DD-PBE0 on HSE06 geometries gives Na on Al's site in alpha-Al2O3 (R-3c) (charge 0, spin 1, about C1 symmetry, nucleus: Al with 6 O at 1.78 to 2.03 Å, 1.96 Å from the atom with the most spin, mean of 2 alike) (remark: the isotropic part lacks core polarization) a ²⁷Al Fermi contact coupling A$_{iso}$ of -8.16 MHz and an axial part b of the aluminum-27 hyperfine interaction (A∥ = A$_{iso}$ + 2b) of 0.47 MHz. HSE gives V$_\text{N}$-Y$_\text{Al}$ in 2H-aluminum nitride (charge 0, spin 1/2, about Cs symmetry, nucleus: Al with 4 N at 1.88 to 1.93 Å, 4.78 Å from the atom with the most spin) (remark: the isotropic part lacks core polarization) a ²⁷Al Fermi contact coupling A$_{iso}$ of 9.66 MHz and an axial part b of the aluminum-27 hyperfine interaction (A∥ = A$_{iso}$ + 2b) of 1.05 MHz.